Simulation summary

According to r2SCAN-L, Na on the Al site in gamma′-AlPt₃ (1 of 8 replaced) (remark: doubtful: it includes the strain energy of another functional's geometry) has a substitution energy of 1.95 eV.